Q: What does r2SCAN on r2SCAN+rVV10 geometries give for a C atom (in CO; bonded to O, and to Ge of the surface) of reacted W(CO)6 (split into C5O5W (on Ge) and CO (on Ge)) on bare Ge(100), with buckled dimers (p(2×2)) (coverage 0.78 per nm²) (remark: other products may be lower; less sure, as electrons probably drifted into a level that the hole pulls down)?
A: The Q$_{Bader}$ of C (final state, incl. core-hole charge) is 0.24 e and the Bader electrons gained by the adsorbate upon core-hole creation (overestimates the charge transfer) is 0.84.

Q: What does r2SCAN on r2SCAN+rVV10 geometries give for a C atom (bonded to 3 H and C; one of 2 alike) of intact adsorbed ZnEt2 on bare NiSi(010), in the setting Pnma, whose b is the shortest axis (coverage 0.44 per nm²) (remark: the thin slab distorts; the surface is metastable, as it has a lower form; at best metastable, as a reacted form is lower)?
A: The Q$_{Bader}$ of C (ground state) is -0.02 e, the Q$_{Bader}$ of C (final state, incl. core-hole charge) is -1.08 e, the Bader electrons gained by the adsorbate upon core-hole creation (overestimates the charge transfer) is 0.36 and the max–min spread in initial-state C 1s chemical shifts among like atoms is 0.16 eV.

Q: What does r2SCAN on r2SCAN+rVV10 geometries give for a C atom (in C5H14OSbSeSi; bonded to 3 H and C) of the adsorbed product of the step O-Sb(OEt)2* + Se(SiMe3)2 → O-Sb(OEt)(Se(SiMe3))* + SiMe3(OEt) (earlier: Sb(OEt)3 binds at O-H and loses OEt as EtOH) on α-cristobalite SiO2(101) with 4.9 single silanols per nm² (coverage 0.61 per nm²) (remark: the product may have lower forms)?
A: The Q$_{Bader}$ of C (ground state) is -0.02 e.

Q: What does r2SCAN on r2SCAN+rVV10 geometries give for a C atom (bonded to H and 2 C, and to Al of the surface) of adsorbed MgCp2 (with a ligand detached from its metal) on Al$_2$O$_3$ (amorphous, 7.2 surface OH per nm²) (at a coverage of 0.90/nm²) (remark: one small patch, and a learned potential made the glass; the surface is metastable, as it has a lower form; partly dissociated, with a bond stretched by over 18%; a bond of the surface opens)?
A: The Q$_{Bader}$ of C (ground state) is -0.52 e, the Q$_{Bader}$ of C (final state, incl. core-hole charge) is -1.38 e and the Bader electrons gained by the adsorbate upon core-hole creation (overestimates the charge transfer) is 0.15.

Q: What does r2SCAN on r2SCAN+rVV10 geometries give for a C atom (in C2H5Zn; bonded to 2 H, C and Zn) of the adsorbed product of the step O-H* + ZnEt2 → O-ZnEt* + C2H6 on hydroxylated m-HfO$_2$(001) at a bridging OH coverage of 7.6 nm⁻² (at a coverage of 0.95/nm²) (remark: the product may have lower forms)?
A: The Q$_{Bader}$ of C (ground state) is -0.28 e, the Q$_{Bader}$ of C (final state, incl. core-hole charge) is -1.14 e and the Bader electrons gained by the adsorbate upon core-hole creation (overestimates the charge transfer) is 0.17.

Task: estimate the r2SCAN on r2SCAN+rVV10 geometries result for a C atom (bonded to H, 2 C and Pt, and to Zr of the surface) of intact adsorbed Pt(MeCp)Me3 on hydroxylated m-ZrO$_2$($\bar{1}$11) at a bridging OH coverage of 4.5 nm⁻² (at a coverage of 0.75/nm²).
Answer: Q$_{Bader}$ of C (ground state) -0.20 e, Q$_{Bader}$ of C (final state, incl. core-hole charge) -1.29 e and Bader electrons gained by the adsorbate upon core-hole creation (overestimates the charge transfer) 0.09

Task: estimate the r2SCAN on r2SCAN+rVV10 geometries result for a C atom (in C2H5Al; bonded to 2 H, C and Al) of reacted AlEt3 (split into C2H5Al (on Pt) and 2 × C2H5 (on Pt)) on bare Pt(111) (coverage 0.94 per nm²) (remark: other products may be lower).
Answer: Q$_{Bader}$ of C (ground state) -0.70 e, Q$_{Bader}$ of C (final state, incl. core-hole charge) -1.32 e and Bader electrons gained by the adsorbate upon core-hole creation (overestimates the charge transfer) 0.60

Task: estimate the r2SCAN on r2SCAN+rVV10 geometries result for a C atom (in C2H7GaNO; bonded to 3 H and N; one of 2 alike) of the adsorbed product of the step O-Ga(NMe2)2* + H2O → O-Ga(NMe2)(OH)* + HNMe2 (earlier: Ga(NMe2)3 monomer binds at O-H and loses NMe2 as HNMe2) on InGaZnO$_4$ (amorphous, 6.9 surface OH per nm²) (at a coverage of 0.86/nm²) (remark: one small patch, and a learned potential made the glass; the surface is metastable, as it has a lower form; the product may have lower forms).
Answer: Q$_{Bader}$ of C (ground state) 0.30 e, Q$_{Bader}$ of C (final state, incl. core-hole charge) -0.80 e, Bader electrons gained by the adsorbate upon core-hole creation (overestimates the charge transfer) 0.16 and max–min spread in initial-state C 1s chemical shifts among like atoms 0.09 eV